Simulation summary

Crystal	Case	Theory	Remark	Result
CH$_{3}$CH(CH$_{3}$)CH$_{3}$(ads) → CH$_{3}$C(CH$_{3}$)CH$_{3}$(ads) + H(ads) on the Ru(10$\bar{1}$1) surface	-	r2SCAN+rVV10//rev-vdW-DF2	not checked against measurements	reaction energy E$_{rxn}$, non-interacting separate adsorbates -0.24 eV
α-cristobalite SiO$_{2}$ cut along the (101) plane and hydroxylated to 4.9 Q³ Si–OH groups per nm²	etch step (*O)SnF3 + HF(g) + H2O(g) → *OH + H2O(g) + SnF4(g) (HF breaking the last Sn-O back bond, with H2O as the proton's relay; once the site has reacted with 2 HF; Sn in place of the reacting Si atom; the site also has a dative bond to *OH), 1.63 nm² supercell	r2SCAN+rVV10	not checked against measurements; other bonds change too	ΔE$_{rxn}$ with reactants and products at infinite separation 1.21 eV; reaction energy from separated reactants to adsorbed products -1.26 eV